Computed values

At the r2SCAN+rVV10 level, CsRb3Np2S6 in C2/m shows a field gradient Vzz (Cs) of -18.1 ×10²¹ V/m², a field gradient's asymmetry (Cs) of 0.65, a quadrupole coupling size (Cs) of 1.50 MHz and a highest NQR line (Cs) of 0.307 MHz.
At the r2SCAN+U level, La2ScTiO6 in P21/c shows a field gradient Vzz (La) of -11.7 ×10²¹ V/m², a field gradient's asymmetry (La) of 0.29, a quadrupole coupling size (La) of 58.0 MHz, a highest NQR line (La) of 12.3 MHz, a field gradient Vzz (Sc) of 0.85 ×10²¹ V/m² and a field gradient's asymmetry (Sc) of 0.85.
At the r2SCAN meta-GGA level, CaAg2SiS4 in I222 shows a field gradient Vzz (Ag) of 13.9 ×10²¹ V/m², a field gradient's asymmetry (Ag) of 0.66, a field gradient Vzz (Ca) of -3.12 ×10²¹ V/m², a field gradient's asymmetry (Ca) of 0.05, a quadrupole coupling size (Ca) of 3.07 MHz and a highest NQR line (Ca) of 0.659 MHz.
At the r2SCAN meta-GGA level, lithium superoxide in Pbca shows a field gradient Vzz (Li) of 0.24 ×10²¹ V/m², a field gradient's asymmetry (Li) of 0.12, a quadrupole coupling size (Li) of 0.234 MHz, a highest NQR line (Li) of 0.118 MHz, a field gradient Vzz (O) of -25.2 ×10²¹ V/m² and a field gradient's asymmetry (O) of 0.84.